Simulation summary

When Ta2Nb7 (C2/m, no. 12) is calculated with r²SCAN, the density of electronic states g(E) within roughly 0.4 eV on either side of the Fermi level is 1.340 states/eV per atom.